DFT results

## AlTa3C4 (Cmmm, #65)
BLYP results
cell volume per atom: 11.2 A^3/atom

## AlNbN2 (P3m1, #156)
WC results
average DOS within approximately ±0.2 eV of the Fermi level: 0.440 states/eV per atom
⟨v_F⟩: 3.080 10⁵ m/s

## Heusler SnFeRu2
MACE-MPA-0 (machine-learned potential) results
B_0: 195 GPa

## Co3MoGeSi3 (R3, #146), pressurized to 2 GPa
PBEsol results
cell volume per atom: 11.9 A^3/atom